Simulation summary

PBEsol+D3 gives SrGaAlS4 (P4/nbm) a conduction-band effective mass of 0.35 mₑ. r2SCAN gives MgZr$_{3}$N (Pmmm) (under 12 GPa) a cell parameter a of 3.213 Å, a lattice parameter b of 4.324 Å, a lattice constant c of 6.241 Å, a mass per unit volume of 5.974 g/cm3, an average nearest-neighbor distance of 2.374 Å and a d$_{min}$(Zr–first shell) of 2.162 Å. PET-MAD-S 1.6+D3(BJ) (machine-learned potential) gives ScAl4N5 (I-4m2) (-2.25% uniaxial strain along [100], other dimensions held) a strain energy of 6.881 meV per atom and a uniaxial stress (tension positive) of -9.037 GPa. PET-OMAD-S (machine-learned potential) predicts that ZnBr$_{3}$ (C2) (remark: without LO-TO splitting) has a highest phonon wavenumber at q = 0 (without LO–TO splitting) of 223 1/cm. r2SCAN gives Cd$_{3}$Pt$_{4}$In (I4/mmm) a mass per unit volume of 14.94 g/cm3, an average nearest-neighbor distance of 2.843 Å, a cell parameter a of 4.222 Å, a lattice constant c of 15.37 Å and a ⟨d⟩ from the In site to its 12 NNs of 2.886 Å. HISS+SOC gives Au$_{3}$PO$_{4}$ (P-3m1) a calculated energy band gap of 0.0 eV. PBEsol predicts that ordered Zn$_{0.5}$Hg$_{0.5}$Te (P3m1) (+3% isotropic strain within the (11-20) plane) (remark: without LO-TO splitting) has a highest phonon wavenumber at q = 0 (without LO–TO splitting) of 169 1/cm. PBEsol predicts that C40 TaSi2 (P6422) has a cell parameter a of 4.762 Å, a lattice constant c of 6.551 Å, a mass per unit volume of 9.180 g/cm3 and an average nearest-neighbor distance of 2.565 Å. In experiments on it, a = 4.77, c = 6.55 Å (C40) and the density is 9.14 g/cm³ (given as specific gravity).